CH₃C(C)CHC(C)CH₂ adsorbed on O-precovered Ru(0001) with 3.9 O atoms per nm², slab area 1.02 × 10⁻¹⁴ cm² per cell
functional: RPBE//rev-vdW-DF2
remark: the same calculation in rev-vdW-DF2 missed its lab check on clean surfaces
reaction energy of formation from gaseous CH₄ and gaseous H₂: 8.95 eV
adsorption energy difference from the bare surface (positive if weaker): 1.01 eV